At the GGA-PBEsol level, VCu4Ru4 in I4/mmm shows a volume of 12.4 Å³/atom.

According to HSE06+D3(BJ), a free-standing 2D crystal of Nb2AgF12 in P-1, triclinic (2 layers) has a calculated band gap of 0.00 eV.